When the YSb(100)/BAs(110) interface is calculated with r2SCAN+rVV10 with HSE06 band edges (remark: this method failed a lab check: a barrier's change between two metals on one substrate), the n-type Schottky barrier height is 1.37 eV and the p-type Schottky barrier height is 0.389 eV.
When Pnma NiSi(001) on Pm-3n Nb3Pt(100) is calculated with r2SCAN+rVV10, the work of separation (WoS) is 4.67 J m-2, the minimum interfacial distance is 2.37 angstrom and the contact potential difference Φ(film) − Φ(substrate) is 0.0661 eV.
We ran r2SCAN+rVV10 on LiF(100)/CeO2(111) and found that its work of separation (WoS) is 0.434 J m-2, its minimum interfacial distance is 2.05 angstrom and its interface dipole is -0.375 eV.
When rhombohedral BaTiO3(11-20)/LaTaO4(100) is calculated with r2SCAN+rVV10, the work of separation (WoS) is 1.34 J m-2, the minimum interfacial distance is 2.36 angstrom and the interface dipole is 0.272 eV.
When CdTe(110)/Ag2SiS3(001), fit 2 is calculated with r2SCAN+rVV10, the work of separation (WoS) is 0.321 J m-2, the minimum interfacial distance is 2.59 angstrom and the interface dipole is -0.454 eV.
When P-3m1 ZrTe2(0001) on P42/mnm SnO2(100), fit 2 is calculated with r2SCAN+rVV10 (remark: this method failed a lab check: work of separation), the work of separation (WoS) is 0.306 J m-2.
When Cmce LaOS(201) on R3m GeTe(11-20) is calculated with r2SCAN+rVV10, the work of separation (WoS) is 0.762 J m-2, the minimum interfacial distance is 1.83 angstrom and the interface dipole is -1.45 eV.
When the Ga(100)/CaI2(0001) interface is calculated with r2SCAN+rVV10 with HSE06 band edges (remark: this method failed a lab check: a barrier's change between two metals on one substrate), the n-type Schottky barrier height is 1.81 eV and the p-type Schottky barrier height is 2.47 eV.
We ran r2SCAN+rVV10 on ZrN(100)/AlF3(10-14) and found that its minimum interfacial distance is 2.20 angstrom and its interface dipole is -3.35 eV.
When Fm-3m MgS(100) on P63/mmc BN(0001) is calculated with r2SCAN+rVV10 with HSE06 band edges, the valence band lineup (film measured from the substrate) is 0.886 eV and the conduction band lineup (film measured from the substrate) is -0.797 eV.
When CoGa(111)/hexagonal BN(0001) is calculated with r2SCAN+rVV10 (remark: this method failed a lab check: work of separation), the work of separation (WoS) is 0.587 J m-2.
We ran r2SCAN+rVV10 on Ta5N6(0001)/CaSb2O6(11-20), fit 3 and found that its minimum interfacial distance is 2.02 angstrom and its interface dipole is -0.430 eV.
We ran r2SCAN+rVV10 on Cu3Sn(001)/HfN(100) and found that its work of separation (WoS) is 1.85 J m-2, its minimum interfacial distance is 2.09 angstrom and its contact potential difference Φ(film) − Φ(substrate) is 2.40 eV.
When Pt(100)/PdAs2(100) is calculated with r2SCAN+rVV10, the work of separation (WoS) is 3.17 J m-2, the minimum interfacial distance is 2.36 angstrom and the contact potential difference Φ(film) − Φ(substrate) is 0.710 eV.
We ran r2SCAN+rVV10 on Ge2ON2(110)/TiO2(112) (I4_1/amd) and found that its work of separation (WoS) is 1.92 J m-2, its minimum interfacial distance is 1.77 angstrom and its interface dipole is -0.277 eV.
We ran r2SCAN on V3Si on BeTe(001) and found that its interface energy per unit area is 1.36 J m-2.
We ran r2SCAN+rVV10 on Ni(100)/CaS(100) and found that its minimum interfacial distance is 2.27 angstrom and its interface dipole is 2.67 eV.
We ran r2SCAN+rVV10 with HSE06 band edges on R-3m Ti5Al2C3(0001) on Fm-3m PbS(111) (remark: this method failed a lab check: a barrier's change between two metals on one substrate) and found that its p-type Schottky barrier height is 0.864 eV.
When In0.5Al0.1875Ga0.3125As/InxAl1−xAs (x = 0.625) on a (001) InP substrate is calculated with HSE06+SOC, the conduction band lineup (second layer measured from the first layer) is 0.157 eV, the valence band lineup (first layer measured from the second layer) is 0.0611 eV, the computed energy gap of the first layer is 0.931 eV and the computed energy gap of the second layer is 1.15 eV.
When Ti2O(01-11)/cubic ZnS(110) is calculated with r2SCAN+rVV10, the minimum interfacial distance is 2.38 angstrom and the interface dipole is -1.26 eV.
When In0.4375Ga0.5625As/InP on In0.5Al0.5As(001) is calculated with HSE06+SOC, the conduction band lineup (second layer measured from the first layer) is 0.297 eV, the valence band lineup (first layer measured from the second layer) is 0.448 eV, the computed energy gap of the first layer is 0.645 eV and the computed energy gap of the second layer is 1.39 eV.
We ran r2SCAN+rVV10 on Cmcm CrB(111) on F-43m BeS(100), fit 2 (remark: this method failed a lab check: work of separation) and found that its work of separation (WoS) is 1.16 J m-2.
When the NbS2/single-layer GeSe junction is calculated with r2SCAN+rVV10 with HSE06 band edges (remark: this method failed a lab check: a barrier's change between two contacts, against spectra), the n-type Schottky barrier height is 1.86 eV and the p-type Schottky barrier height is 0.0115 eV.
When KF(100)/La2O2S(01-11) is calculated with r2SCAN+rVV10, the work of separation (WoS) is 0.331 J m-2, the minimum interfacial distance is 2.56 angstrom and the interface dipole is -1.88 eV.
When P-6m2 WC(10-10) on Fm-3m Fe3Si(100) is calculated with r2SCAN+rVV10, the work of separation (WoS) is 5.78 J m-2, the minimum interfacial distance is 2.03 angstrom and the contact potential difference Φ(film) − Φ(substrate) is 1.35 eV.
When SiO2(100) (P4_12_12) on top of cubic ZrO2(110) is calculated with r2SCAN+rVV10 with HSE06 band edges, the valence band lineup (film measured from the substrate) is -0.443 eV and the conduction band lineup (film measured from the substrate) is 2.12 eV.
We ran r2SCAN+rVV10 on the Rh(111)/single-layer PtSe2 junction and found that its unrelaxed work of adhesion is 1.90 J m-2, its interface distance d is 2.21 angstrom, its work function Φ of the contact is 5.22 eV and its change in vacuum level upon adsorption of the 2D material is -0.115 eV.
When delafossite copper aluminum oxide [R-3m] (partner: Au(111)) is calculated with r2SCAN+rVV10, the DFT (r2SCAN+rVV10) work of adhesion to the gold (111) surface is 0.97 J m-2, the r2SCAN+rVV10 wetting ratio with Au(111) is 0.41 and the r2SCAN+rVV10 interfacial energy with Au(111) is 1.53 J m-2.
We ran r2SCAN+rVV10 with HSE06 band edges on the ZrMo2(111)/MgSb2O6(101) interface (remark: this method failed a lab check: a barrier's change between two metals on one substrate) and found that its n-type Schottky barrier height is -0.108 eV and its p-type Schottky barrier height is 3.38 eV.
When YP(100)/cubic CdS(110) is calculated with r2SCAN+rVV10, the minimum interfacial distance is 2.61 angstrom and the interface dipole is -1.21 eV.
When MoSi2(001)/monoclinic HfO2(10-1) is calculated with r2SCAN+rVV10 (remark: this method failed a lab check: work of separation), the work of separation (WoS) is 1.52 J m-2.
When GeSi4C5 [Cmc2_1] is calculated with r2SCAN+rVV10, the computed energy band gap is 2.67 eV.